DFT results

With MS0, we obtain for scandium sesquisulfide [Fddd, #70] (remark: doubtful: it includes the strain energy of another functional's geometry) a formation energy of -2.13 eV atom⁻¹. In experiments on Sc2S3 (Fddd), the formation enthalpy is -1171.5 kJ/mol (298 K).
Calculations on Ag2ScO4 [I41/a, #88] with optB88-vdW (remark: doubtful: it includes the strain energy of another functional's geometry) yield a formation energy of -1.51 eV atom⁻¹.
With r2SCAN+SOC, we obtain for Ru4WV5 [P4/mmm, #123] (remark: doubtful: it includes the strain energy of another functional's geometry) a formation energy of -0.27 eV atom⁻¹.
Calculations on Mg2Fr4Se3S [Cm, #8] with MS-PBEl yield a formation energy of -1.26 eV atom⁻¹.
With r²SCAN, we obtain for AlPtCa [Pbcm, #57] a formation energy of -1.02 eV atom⁻¹.
Calculations on Ni2PtTe3SeS2 [P1, #1] with rev-vdW-DF2 yield a formation energy of -0.32 eV atom⁻¹.
Calculations on Pt9Mn2Hf [P4/mmm, #123] with r2SCAN+rVV10 yield a formation energy of -0.73 eV atom⁻¹.
Calculations on GaAg2PdF6 [P-1, #2] with SevenNet-l3i5 (machine-learned potential) yield a formation energy of -1.61 eV atom⁻¹.
Calculations on Pt3CaSi [I4mm, #107] with r2SCAN+SOC (remark: doubtful: it includes the strain energy of another functional's geometry) yield a formation energy of -0.97 eV atom⁻¹.
Calculations on Zr3S [I-4, #82] with PET-OMat-S (machine-learned potential) yield a formation energy of -0.78 eV atom⁻¹.
With MACE-MPA-0 (machine-learned potential), we obtain for Sr6Te5Se [C2/m, #12] a formation energy of -1.81 eV atom⁻¹.
With BLYP, we obtain for tungsten diboride [R-3m, #166] (remark: doubtful: it includes the strain energy of another functional's geometry) a formation energy of -0.21 eV atom⁻¹.
With r2SCAN+D3(BJ)-ATM, we obtain for a freestanding sheet of TaZrHf2S8 [C2/m, #12] (1 ML) a formation energy of -1.63 eV atom⁻¹.
Calculations on TaTlCsCl6 [P3m1, #156] with vdW-DF-C09 yield a formation energy of -1.71 eV atom⁻¹.
With r²SCAN, we obtain for Cd2CsBO3Cl2 [R32, #155] a formation energy of -1.88 eV atom⁻¹.
Calculations on Sc4Ge3 [I-43d] with HSE06 yield a formation energy of -0.95 eV atom⁻¹.
Calculations on Nb4VGa3 [I4/mcm] with HSE06 (remark: doubtful: it includes the strain energy of another functional's geometry) yield a formation energy of -0.42 eV atom⁻¹.
Calculations on Cu2ScCaGe2 [P-3m1, #164] with r2SCAN+SOC (remark: doubtful: it includes the strain energy of another functional's geometry) yield a formation energy of -0.62 eV atom⁻¹.
Calculations on Hf3Te2Se4 [Pm, #6] with r2SCAN+D3(BJ) yield a formation energy of -1.36 eV atom⁻¹.
With r²SCAN, we obtain for CuGdOSe [P4/nmm, #129] (remark: doubtful: it includes the strain energy of another functional's geometry) a formation energy of -2.16 eV atom⁻¹.
Calculations on CuAg2Mg [Fm-3m, #225] with LDA (remark: doubtful: it includes the strain energy of another functional's geometry) yield a formation energy of -0.08 eV atom⁻¹.
With SevenNet-0 (machine-learned potential), we obtain for NiRu3 [P-6m2, #187] a formation energy of 0.11 eV atom⁻¹.
With PET-OMat-S (machine-learned potential), we obtain for SnZr4C2Sb [P-6m2, #187] a formation energy of -0.84 eV atom⁻¹.
Calculations on CuAgZnSnS4 [P21] with r2SCAN+SOC yield a formation energy of -0.50 eV atom⁻¹.